Simulation summary

At the GGA-PBEsol level, Si3Ge on Si at +1% strain, with Ga–Sb pairs shows a magnitude of the barrier-layer strain ε_b of 0.108 %.

According to GGA-PBEsol, Ge₇Sn strained by +1% and capped with GaInAsSb, cation layer first has a magnitude of the barrier-layer strain ε_b of 4.16 %.

According to GGA-PBEsol, anion-initiated Al₂AsSb on Ge₃Sn under −1.2% strain has a magnitude of the barrier-layer strain ε_b of 1.62 %.

According to GGA-PBEsol, GaIn₃As₄ strained by +0.6% and capped with Ga₂AsSb, cation layer first has a magnitude of the barrier-layer strain ε_b of 2.21 %.

According to GGA-PBEsol, InAs strained by +0% and capped with Al₄AsSb₃, cation layer first has a magnitude of the barrier-layer strain ε_b of 0.824 %.

According to GGA-PBEsol, InAs strained by −1.2% and capped with GaInPSb, cation layer first has a magnitude of the barrier-layer strain ε_b of 0.454 %.